PtSiSb in Pbca, #61 by r2SCAN+rVV10 -> ρ 9.86 g cm⁻³, formation energy ΔEcp relative to the most competing phases -24 meV per atom, energy of cohesion 5.07 eV per atom